DFT results

| formula | space group | case | method | result | experimental value |
|---|---|---|---|---|---|
| famatinite Ga₀.₇₅Al₀.₂₅As | - | ε_biax = +0.5% in the (100) plane | GFN1-xTB (tight binding) | energy relative to the unstrained structure 0.298 meV per atom; average in-plane stress (tensile positive) 0.408 GPa | - |
| iron telluride FeTe | No. 67 | ε_biax = +1.2% in the (001) plane | rev-vdW-DF2 | maximum distance from Te to its first-shell neighbors 2.535 Å; lattice strain Δd/d_0 of the (001) planes -0.887 % | - |
| B2 CoFe | Pm-3m | - | DFT-PBE | density 8.229 g/cm³; mean nearest-neighbour distance 2.469 Å; cell length a 2.850 Å; minimum distance from Co to any other atom 2.469 Å | density = 8.23 g/cm³ (wairauite, calculated from X-ray cell), a = 2.855 Å (CsCl type (B2)) |
| Y2InN3 | C2/m | - | DFT-PBEsol | density 6.743 g/cm³; mean nearest-neighbour distance 2.386 Å; cell length a 5.896 Å; unit-cell edge length b 10.20 Å; lattice constant c 5.829 Å; interaxial angle β in the conventional cell 109.9 degrees | - |
| intermetallic AgCuAl₂ | No. 164 | - | DFT-PBEsol | electronic DOS in a window of about ±0.2 eV centered on the Fermi energy 0.385 states/eV per atom; Fermi velocity averaged over the Fermi surface 10.03 10⁵ m/s | - |
| tantalum hafnium tin sulfide Ta₂HfSnS₄ | No. 187 | - | DFT-PBEsol | E_f -0.9 eV atom⁻¹ | - |
| ordered W₀.₅Mo₀.₅S₁.₇₅Se₀.₂₅ | No. 8 | under uniaxial strain of +1% in the [001] direction | PBE+D3(BJ) | volume 18 Å³/atom | - |
| AlIn₃NAs₃ | No. 156 | - | PET-MAD-S 1.6 (machine-learned potential) | E_f -0.3 eV atom⁻¹ | - |
| YFeAsS | No. 129 | alternating spin-up and spin-down (001) planes | SCAN | magnetic moment per atom 0.0 μB per atom | - |
| Ga2AlP3 | Cm | - | DFT-PBE | E_f -0.5 eV atom⁻¹ | - |
| In₂CdGeO₆ | No. 187 | - | DFT (LDA) | electronic DOS in a window of about ±0.2 eV centered on the Fermi energy 0.084 states/eV per atom | - |
| ordered HgSe₀.₅Te₀.₅ | No. 160 | - | DFT-PBE | lowest q = 0 optical phonon frequency ν_opt (minus sign if imaginary) 20.10 cm⁻¹ | - |